Simulation summary

formula & space group & functional & wavenumber of the most intense infrared band [cm^-1] & intensity of the strongest infrared line [km/mol] & total integrated IR intensity [km/mol] & ωLO,max [cm^-1] \\
\hline
monoclinic SrCuF5 & C2/c & r2SCAN and HSE06 & 559 & 488 & 1955 & 639 \\
orthorhombic BaLaCuSe2S & Cmcm & r2SCAN+rVV10 and r2SCAN & 266 & 401 & 1549 & 306 \\